{"compound": "boron nitride", "space_group": "P-6m2, no. 187", "method": "vdW-DF-cx", "remark": "doubtful: it includes the strain energy of another functional's geometry", "energy relative to the P63/mmc phase [meV atom⁻¹]": -0.67}
{"compound": "SnCu", "space_group": "Cmcm", "method": "hybrid DFT (HSE06)", "remark": "doubtful: it includes the strain energy of another functional's geometry", "energy relative to the P63/mmc phase [meV atom⁻¹]": 54.41}
{"compound": "L12 yttrium trialuminide", "method": "PET-OMat-S (machine-learned potential)", "energy relative to the P63/mmc phase [meV atom⁻¹]": 27.27}
{"compound": "CHf₂S", "space_group": "R3m, no. 160", "method": "OFR2", "remark": "doubtful: it includes the strain energy of another functional's geometry", "energy relative to the P63/mmc phase [meV atom⁻¹]": 18.10}